DFT results

Task: estimate the N12-SX result for trigonal barium silicide (space group P-3m1, no. 164) (+1.5% biaxial strain in the (11-20) plane, other dimensions held).
Answer: electronic density of states near the Fermi level (within about 0.2 eV) 0.205 states/eV per atom and Fermi velocity averaged over the Fermi surface 6.753 10⁵ m/s

Q: What does DFT-LDA give for Y2AuMg (space group Fm-3m) (+1% biaxial strain in the (111) plane)?
A: The electronic density of states near the Fermi level (within about 0.2 eV) is 0.896 states/eV per atom and the Fermi velocity averaged over the Fermi surface is 3.208 10⁵ m/s.

Task: estimate the PBEsol+SOC result for lanthanum monophosphide (LaP) (space group Fm-3m, no. 225) (on the lattice of AmP).
Answer: electronic density of states near the Fermi level (within about 0.2 eV) 0.151 states/eV per atom

Q: What does vdW-DF2 give for K2MoF6 (space group P-3m1)?
A: The electronic density of states near the Fermi level (within about 0.2 eV) is 0.815 states/eV per atom, the spin polarization near the Fermi level is 100 % and the maximum spin magnetic moment on a single atom is 1.666 μ_B.

Task: estimate the HSE result for beta-MoB (space group Cmcm) (+0.8% uniaxial strain along [010]) (remark: doubtful: the k-mesh, or the interpolation on it, may be too coarse).
Answer: electronic density of states near the Fermi level (within about 0.2 eV) 0.350 states/eV per atom and Fermi velocity averaged over the Fermi surface 7.248 10⁵ m/s

Q: What does HSE give for FeSc2Mg (space group P4/mmm, no. 123) (-2% biaxial strain in the (001) plane) (remark: doubtful)?
A: The electronic density of states near the Fermi level (within about 0.2 eV) is 0.171 states/eV per atom and the Fermi velocity averaged over the Fermi surface is 3.681 10⁵ m/s.

Task: estimate the PBEsol+D3(BJ) result for InAg (space group Pm-3m, no. 221).
Answer: electronic density of states near the Fermi level (within about 0.2 eV) 0.402 states/eV per atom and Fermi velocity averaged over the Fermi surface 11.69 10⁵ m/s

Task: estimate the r2SCAN-L result for TaHf (space group Pm-3m, no. 221) (-2.25% biaxial strain in the (001) plane).
Answer: electronic density of states near the Fermi level (within about 0.2 eV) 1.870 states/eV per atom, Fermi velocity averaged over the Fermi surface 4.069 10⁵ m/s and ⟨σ∥⟩ (tension positive) -1.011 GPa

Q: What does HSE give for HgRhSi2 (space group P4/nmm)?
A: The electronic density of states near the Fermi level (within about 0.2 eV) is 0.278 states/eV per atom.

Q: What does HSE give for CdIn3Mg4 (space group P4/mmm, no. 123)?
A: The electronic density of states near the Fermi level (within about 0.2 eV) is 0.334 states/eV per atom.

Task: estimate the GGA-PBEsol result for La3HfN2 (space group I4/mmm).
Answer: electronic density of states near the Fermi level (within about 0.2 eV) 0.852 states/eV per atom

Task: estimate the r²SCAN result for CrMnBa2O6 (space group Fm-3m, no. 225) (at 10 GPa).
Answer: electronic density of states near the Fermi level (within about 0.2 eV) 0.534 states/eV per atom, spin polarization near the Fermi level 100 % and maximum spin magnetic moment on a single atom 2.650 μ_B